Calculated properties

Compound; Space group; System; Functional; Remark; Result
initially bare α-MoO3(010), after replacing 1.5 O per nm² by S; -; surface area of 1.29 nm² per cell; r2SCAN+rVV10; the slab may be too thin; "energy of the highest occupied electronic state in the slab's upper half, with the vacuum level at zero -8.14 eV; LUMO energy of the top half of the slab with respect to the vacuum level -6.20 eV"
Ga dangling bond with three N back-bonds plus an added F atom near the interface between Si3N4 and the polar faces of GaN; -; depth 0.6 Å in the GaN, Ga-polar (0001) face against Si3N4, interface 1; HISS; "one site in one model; the site was built around H, so may be tight; a lower structure may be missing; the passivant also bonds to other atoms; not checked against measurements"; "energy required to remove the F atom to a free neutral atom at fixed defect charge 0 6.31 eV; BE w.r.t. free F atom (positive = bound, midgap EF in GaN) 5.22 eV"
A-lanthana; -; substitutional Ti on the La site, net magnetization 1 μB (q = +2), 0 μB (q = +1); hybrid DFT (HSE06); such values missed their lab check; "1D effective phonon energy ħΩ, charge +2, +2/+1 CCD 22 meV; reorganisation energy λ for q = +1, starting at the q = +2 equilibrium geometry 1.15 eV; Huang–Rhys factor for lattice relaxation after the charge-state change +2 → +1, evaluated in charge state +1 39; 1D effective phonon energy ħΩ, charge +1, +2/+1 CCD 25 meV; emission linewidth at 0 K for electron capture by the +2 charge state 0.47 eV"
Ge(100)-(2×1), with one F on each dimer atom; -; etch step F2(g) → F (on a further Ge and a further Ge) + F (on the site's neighbour Ge), with the surface's Ge-Ge parted (the first reaction of F2 near the Ge-Ge back bond of (*Ge)2(*GeF)GeF), 1.28 nm² cell; rev-vdW-DF2//r2SCAN+rVV10; "r2SCAN+rVV10 missed its lab check on barriers; another bond may react more easily"; "ΔE‡ relative to the adsorbed reactants 0.01 eV; E(TS) − E(separated reactants) -0.18 eV; reverse barrier height 4.50 eV; effective barrier (largest energy rise from an earlier to a later state along the pathway) 0.01 eV"
4H-SiC(0001) with a full H monolayer on the surface Si atoms, after 1.0 nm⁻² of the H have been replaced by Cl; -; surface area of 0.98 nm² per cell; r2SCAN+rVV10; on the hexagonally stacked one of this polytype's two terraces; "⟨q_Bader⟩ before modification, surface Si sites taking up 1 added Cl 2.87 e; avg. Bader partial charge, surface Si carrying 1 added Cl, after modification 2.93 e; average initial length of the Si–C back bonds left unbroken by the modification, for surface Si atoms that bond to 1 added Cl 1.879 Å; mean bond distance from surface Si carrying 1 added Cl to its back-bonded C neighbors, intact bonds, after modification 1.868 Å"
Si-on-Al substitutional defect near the amorphous Al2O3/amorphous SiO2 heterointerface; -; 1.7 Å deep in the a-Al2O3 layer measured from interface 2, bonded to 4 O; HISS; "one site in one model; includes a wider rearrangement of the stack; not converged with the cell's size; an unsure charge correction; the same calculation in HSE06 missed its lab check"; thermodynamic transition level ε(+1/-1) relative to the valence band maximum of amorphous Al2O3 5.22 eV
initially bare InP(110), after adsorbing 2.7 Br per nm²; -; 1.47 nm² cell; r2SCAN+rVV10; a rebuilt layer, which a real surface needn't reach; "mean net Bader charge before modification, lifted surface In atoms bonded to 2 added Br atoms 0.87 e; average Bader charge after modification on lifted surface In bonded to 2 added Br 1.16 e; In–P bond length before modification, averaged over the intact back bonds of raised surface In bonded to 2 added Br 2.509 Å; average length of the remaining back bonds to P on the modified surface, for lifted surface In binding 2 added Br 2.591 Å"
amorphous WO3; -; reaction W-O + NH3 → W-NH2 + H-O of one molecule with one W-O bond, at the bond with the lowest transition state found; r2SCAN on r2SCAN+rVV10 geometries; "barely checked against measurements; a learned potential made the glass; its cells are open ones, with large voids; probably about 0.2 eV too low, to judge by coupled cluster on molecules; the search is unsure in glasses with a metal"; ΔE‡ relative to the molecule's lowest minimum beside the bond 1.14 eV
bare Rh(111); -; band of the symmetric B-F stretch of F bonded to B (one mode per cell) at the reacting site before the step F* + BF2* → BF3 (earlier: BF3 dissociates at its bond to F), 1.0 nm² cell; DFT-PBEsol; such values missed their lab check in r2SCAN+rVV10; harmonic vibrational frequency 1005 1/cm
am-InGaZnO4 with a surface OH concentration of 6.9 per nm²; -; "Ga atom (in C2H6GaO; bonded to O and C, and to 2 O of the surface) of the adsorbed product of the step O-GaEt2* + H2O → O-GaEt(OH)* + C2H6 (earlier: GaEt3 binds at O-H and loses Et as C2H6), adsorbed at an areal density of 0.86/nm²"; r2SCAN+rVV10; "one small patch, and a learned potential made the glass; the surface is metastable, as it has a lower form; the product may have lower forms"; "internuclear distance of the gallium-oxygen bond 1.93 Å; internuclear distance of the gallium-carbon bond 1.95 Å; shortest adsorbate–surface Ga–O distance 1.87 Å; maximum Ga–O bond distance to the substrate 1.93 Å; height z (z = 0 at the top heavy atom of the adsorbate-free surface) 0.7 Å"
adsorbed CO2 on Ir(211) with preadsorbed O at 5.5 atoms/nm²; -; in-plane cell area 1.09 nm²; optB88-vdW//rev-vdW-DF2; "the same calculation in rev-vdW-DF2 missed its lab check on clean surfaces; it binds differently on the clean surface"; weakening of adsorption relative to the clean surface (positive if weaker) 0.28 eV
SiH3CH3(ads) → SiH2CH3(ads) + H(ads) on Si-terminated IrSi(011), axes b < a < c, at an F precoverage of 5.1 nm⁻²; -; in-plane cell area 1.57 nm²; harmonic transition-state theory on optB88-vdW//rev-vdW-DF2; "the same calculation in rev-vdW-DF2 missed its lab check on clean surfaces' barriers; it may split as it lands"; "log10(k1/s⁻¹), forward step, T = 200 °C 10.5; log10(k1/s⁻¹), forward step, T = 300 °C 10.8; log10(k1/s⁻¹), forward step, T = 400 °C 11.0"
B diffusion along the coincidence interface of Cu(111) with Si-terminated 3C-SiC(111); -; matched at 13:9 surface cells, rotated by 13.9°, SiC strained by -1.4% and -1.4%; RPBE; "the same calculation in r2SCAN missed its lab check; an idealized interface"; solute segregation energy from the preferred site in bulk copper (negative for binding) -0.87 eV
AlCl2I on Al-terminated NiAl(100); -; -; r2SCAN+rVV10//rev-vdW-DF2; "the same calculation in rev-vdW-DF2 missed its lab check; some starts fell apart, so it may be short-lived"; "ΔE_ads (negative for stable adsorption) -3.07 eV; E_f (vs. Al(s), HCl(g), HI(g), H2(g)) -6.08 eV"
amorphous phase of In-Ga-Zn-O with 2:1:1 cation stoichiometry; -; "O atom (bonded to 2 In, 1 Ga and 1 Zn; 3.75 Å from the defect) at an O vacancy (charge 0; the missing O was bonded to 2 In, 1 Ga and 1 Zn; nearest metals Ga at 2.2 Å, Zn at 2.2 Å, In at 2.3 Å, In at 2.6 Å and In at 3.0 Å)"; LAK on r2SCAN geometries; "such values missed their lab check; a learned potential made the glass; includes a lasting rearrangement of the glass"; ¹⁷O C_Q -1.96 MHz
monoclinic zirconium dioxide; P21/c, No. 14; substitutional Tc on the Zr site, net magnetization 3 μB (q = 0), 2 μB (q = -1); DFT (r2SCAN); "the host also self-traps holes; such barriers missed their lab check, and real ones can be far lower"; "ΔEb for hole capture, q = -1 (classical, from potential energy curves along the configuration coordinate) 2.34 eV; activation barrier for capture of a hole at charge -1, Marcus model 2.43 eV"
bare monoclinic HfO2(001); -; "surface Hf atom (bonded to 5 O, and to 3 F of the adsorbate; 1.1 Å below the adsorbate-free surface's top heavy atom) beside intact adsorbed WF6, coverage 0.95 per nm²"; PBEsol ΔSCF on r2SCAN+rVV10 geometries; "its lab check passed, but had no case like this; the surface is metastable, as it has a lower form; its calibration, in a metal, may not carry over; at best metastable, as a reacted form is lower; a bond of the surface opens; less sure for a transition metal in a compound"; BE(Hf 4f7/2) relative to E_vac of the surface prior to adsorption (single-line experimental calibration) 22.32 eV
Si0.5Ge0.5(100) 2×1 with a single Cl bonded to each dimer atom; -; etch step (*Ge)2(*GeCl)SiCl + Cl(g) → (*Ge)(*GeCl)SiCl2 + *Ge• (Cl• breaking the Si-Ge back bond, from the Si side), bonded neighbors of one Si in the initial state: Cl (2.04 Å), Ge (2.38 Å), Ge (2.39 Å), Ge (2.46 Å), lateral cell area 1.22 nm²; HSE06-D3(BJ)//r2SCAN+rVV10 with a ωB97M-V cluster correction; "r2SCAN+rVV10 missed its lab check on barriers; one random arrangement of the alloy; semilocal DFT tends to lower or remove radicals' barriers; the saddle may be that of another motion"; intrinsic barrier from the adsorbed state 0.02 eV
a CuInP2S6-type monolayer of AgAlP2Se6; -; relaxed from a polar start, dipole pointing up; HSE06 on r2SCAN+rVV10 geometries; "not checked against measurements; it has no polar well"; theoretical bandgap 2.46 eV
In-Zn-O in the amorphous phase (In:Zn at. ratio 1:1); -; "Zn atom (bonded to 4 O; 2.74 Å from the defect) at interstitial H (charge +1; as a hydroxyl; nearest metals In at 2.4 Å, Zn at 2.4 Å, In at 2.7 Å, Zn at 2.7 Å and In at 2.7 Å)"; DFT (r2SCAN); "not checked against measurements; a learned potential made the glass; without the cell's charged background, about 0.2 eV higher per unit of positive charge; with the core hole its sign may differ"; "Zn 1s binding energy shift without final-state effects, relative to the Zn average in the defect-free film 0.13 eV; Zn 1s binding energy shift without final-state effects, relative to the same atom in the absence of the defect 0.07 eV"
Zr in place of one Nb atom 4.1 Å below the Si-terminated NbSi2(10-12) surface; -; -; RPBE on rescaled rev-vdW-DF2 geometries; the same calculation in rev-vdW-DF2 missed its lab check on pure metals; reaction energy ΔE for host + Zr(s) → Zr-substituted host + Nb(s) 0.23 eV
interstitial H near the interfaces of ZrO2 over SiO2 on Si(001); -; 1.4 Å into amorphous SiO2 from interface 2, the first SiO2/ZrO2 interface, bonded to 1 O at charge +1 and to 3 Zr at charge -1; hybrid DFT (HSE06); "one site in one model; its depth differs with its charge; this method missed its lab check; includes rebonding"; configuration coordinate displacement ΔQ for the +1/-1 transition 11.4 amu^½ Å
Al3Sc; Pm-3m; Nb on Al's site at the superlattice intrinsic stacking fault on (111), with a shift of 1/3[-1-12]; RPBE on r2SCAN geometries; not checked against measurements; fault segregation energy on the r2SCAN ground-state site near the fault, not the most stable site in this method, negative means binding -0.146 eV
NH2/NH-terminated β-Si3N4(0001) (6.0 and 6.0 nm⁻², respectively); -; "reaction N-Zr(C5H5)(NH2)2* + NH3 → N-Zr(NH2)3* + CpH (co-reactant's ligand exchange; following N-H* + ZrCp(NMe2)3 → N-Zr(C5H5)(NMe2)2* + HNMe2 and then N-Zr(C5H5)(NMe2)2* + NH3 → N-Zr(C5H5)(NH2)(NMe2)* + HNMe2 and then N-Zr(C5H5)(NH2)(NMe2)* + NH3 → N-Zr(C5H5)(NH2)2* + HNMe2; the grafted Zr is bonded to one NH of the surface), in-plane supercell area of 1.50 nm²"; transition-state theory on HSE06-D3(BJ)//r2SCAN+rVV10; "r2SCAN+rVV10 missed its lab check on barriers; a higher saddle may lie on the way"; "base-10 log of the elementary-step rate constant, in s⁻¹, from the adsorbed initial state at 300 °C -2.4; base-10 log of the elementary-step rate constant, in s⁻¹, from the adsorbed initial state at 400 °C 0.1"